First-principles data

When randomly placed Nb atoms on Sc sites in Al3Sc (space group Pm-3m) (2.9 per 100 lattice sites, or 12% of the Sc sites) is calculated with r2SCAN on PBEsol geometries, the rough share of the projected density of states at the Fermi level (on Sc) is 57 %, the rough share of the projected density of states at the Fermi level (on Al) is 28 % and the rough share of the projected density of states at the Fermi level (on Nb) is 14 %.
When Mg randomly substituted for Ti in TiSi₂ (space group Fddd) (36% of Ti sites, equivalent to 11.9 per 100 total lattice sites) is calculated with r2SCAN on PBEsol geometries, the rough share of the projected density of states at the Fermi level (on Ti) is 66 %, the rough share of the projected density of states at the Fermi level (on Si) is 33 % and the rough share of the projected density of states at the Fermi level (on Mg) is 1 %.
When Sb randomly substituted for Rh in Rh (space group Fm-3m) (c = 2.9/100 per lattice site) is calculated with r2SCAN on PBEsol geometries, the rough share of the projected density of states at the Fermi level (on Rh) is 100 % and the rough share of the projected density of states at the Fermi level (on Sb) is 0.0 %.
When randomly placed Zr atoms on Si sites in NiSi (space group Pnma) (6.2 per 100 lattice sites, or 12% of the Si sites) is calculated with r2SCAN on PBEsol geometries (remark: many defects may have changed form on relaxing; a cell changed shape, which a film might not allow), the rough share of the projected density of states at the Fermi level (on Ni) is 75 %, the rough share of the projected density of states at the Fermi level (on Si) is 14 % and the rough share of the projected density of states at the Fermi level (on Zr) is 11 %.
When randomly placed Ag atoms on W sites in W (space group Im-3m) (6.0 per 100 lattice sites) is calculated with r2SCAN on PBEsol geometries, the rough share of the projected density of states at the Fermi level (on W) is 96 % and the rough share of the projected density of states at the Fermi level (on Ag) is 4 %.
When randomly placed In atoms on Al sites in Al (space group Fm-3m) (25.0 per 100 lattice sites) is calculated with r2SCAN on PBEsol geometries (remark: a cell changed shape, which a film might not allow), the rough share of the projected density of states at the Fermi level (on Al) is 48 % and the rough share of the projected density of states at the Fermi level (on In) is 52 %.
When Pd randomly substituted for Co in CoSi₂ (space group Fm-3m) (36% of Co sites, equivalent to 12.1 per 100 total lattice sites) is calculated with r2SCAN on PBEsol geometries, the rough share of the projected density of states at the Fermi level (on Co) is 50 %, the rough share of the projected density of states at the Fermi level (on Si) is 32 % and the rough share of the projected density of states at the Fermi level (on Pd) is 17 %.
We ran r2SCAN on PBEsol geometries on F randomly substituted for Cu in Cu (space group Fm-3m) (c = 5.8/100 per lattice site) (remark: many defects may have changed form on relaxing) and found that its rough share of the projected density of states at the Fermi level (on Cu) is 98 % and its rough share of the projected density of states at the Fermi level (on F) is 2 %.